First-principles data

[HSE06 hybrid DFT] In2MgGeO6 [R3]: electronic permittivity = 3.80, refractive index = 1.95, birefringence = 0.054, reflectance below the gap = 0.103, electronic polarisability = 12.7 Å³ per formula unit